Computed values

Calculations on Hf2ZrV2Se10 [C2/m, no. 12] with HSE06+D3(BJ) yield a net magnetization of 0.18 μB per atom. Calculations on La3MnFeSb3O14 [R-3m, no. 166] with HSE06 yield a net magnetization of 0.41 μB per atom. With r2SCAN+D3(BJ)-ATM, we obtain for a sheet of 2H-VSe2 [P63/mmc] (2 layers) a net magnetization of 0.33 μB per atom. Calculations on Pu2SOF2 [P-4m2, no. 115] with r2SCAN yield a net magnetization of 1.67 μB per atom. Calculations on a slab cut parallel to the (001) plane of Pd4Ni (roughly 9 Å in thickness, a {100} face of the cubic parent, outermost palladium substituted with gold) with PBEsol yield a net magnetization of 0.26 μB per atom. Calculations on the (010) double perovskite La2NiRuO6 surface (5.6 Å slab) with HISS (remark: doubtful: the run may have ended in a false, metastable or unconverged electronic or spin state) yield a net magnetization of 0.30 μB per atom. Calculations on a slab cut parallel to the (100) plane of Ir2CoZn (thickness of about 9 Å, with substitution of the outermost Co by Ni) with optPBE-vdW yield a net magnetization of 0.10 μB per atom. With r2SCAN, we obtain for the (100) Y2MnAsO8 surface [I-4m2, no. 119] (7.1 Å slab) a net magnetization of 0.17 μB per atom. With GAM, we obtain for the (11-20) surface of HCoOCl [P63mc] (8.2 Å film) a net magnetization of 0.75 μB per atom. With rVV10, we obtain for a sheet of Hf2VTe6 [C2/m] (1 layer) a net magnetization of 0.19 μB per atom. With PBEsol, we obtain for the (110) CrIr surface [P4/mmm, no. 123] (13.1 Å slab) (remark: doubtful: the cells may be in different spin or electronic states, so their differences needn't come from the stated change) a net magnetization of 0.18 μB per atom. Calculations on the (001) CsVS2 surface [C2/c, no. 15] (10.3 Å slab) with PBEsol yield a net magnetization of 0.37 μB per atom. With HSEsol, we obtain for the (100) surface of SrFeB [P4/nmm] (3.7 Å film) (remark: doubtful) a net magnetization of 0.56 μB per atom. Calculations on the (110) ZrRuFeSn surface [F-43m, no. 216] (6.7 Å slab) with HSE06 (remark: doubtful) yield a net magnetization of 0.49 μB per atom. With PBEsol, we obtain for Ru2IrCo4 [R3m, no. 160] a net magnetization of 0.83 μB per atom. With LDA, we obtain for IrNiO4 [I41md] a net magnetization of 0.00 μB per atom. Calculations on the (001) Mn6Co5Ni surface [Immm, no. 71] (6.0 Å slab) with BEEF-vdW yield a net magnetization of 2.45 μB per atom. With r2SCAN+rVV10, we obtain for a two-dimensional (2D) nanosheet of MoTlOCl4 [C2, no. 5] (2-layer stack) a net magnetization of 0.14 μB per atom. Calculations on a (10-10) film of VIrGa (about 12 Å thick (on the ordered crystal's own axes), with Si for the outermost Ga) with PBEsol yield a net magnetization of 0.19 μB per atom. Calculations on the (001) perovskite InCrO3 surface (7.7 Å slab) with PBEsol+SOC (remark: not the ground state) yield a net magnetization of 0.60 μB per atom. Calculations on the (110) HfZrRuCo surface [F-43m, no. 216] (4.5 Å slab) with PBEsol yield a net magnetization of 0.00 μB per atom. Calculations on Ni4Cu [I4/m] with HSE06 (remark: doubtful: the cells may be in different spin or electronic states, so their differences needn't come from the stated change) yield a net magnetization of 0.61 μB per atom. With HSE06, we obtain for the (11-20) Ni5Cu surface [P-6m2, no. 187] (4.9 Å slab) (remark: doubtful: the cells may be in different spin or electronic states, so their differences needn't come from the stated change) a net magnetization of 0.74 μB per atom. Calculations on a two-dimensional (2D) nanosheet of VTe2 [R3m, no. 160] (1L) with rev-vdW-DF2 yield a net magnetization of 0.33 μB per atom.